Computed values

[mBEEF] LuOBr, sheet, 2L, parallel, top-layer Br over bottom-layer O: calculated direct gap Eg,dir = 4.911 eV
[PET-OMat-S (machine-learned potential)] Ir3PtCoNi (Pm), 1 + 1 superlattice: atomic volume = 13.8 A^3/atom
[PET-MAD-S 1.6 (machine-learned potential)] Cu2BeSiS4 (Amm2): Debye temperature ΘD from the average sound velocity = 431.9 K
[PBEsol+D3(BJ)] La2Se3 (P21/m) (remark: doubtful: it includes the strain energy of another functional's geometry): E_f = -1.94 eV atom⁻¹; vs experiment: La2Se3 (cubic, I-43d): formation enthalpy = -933 kJ/mol (298 K)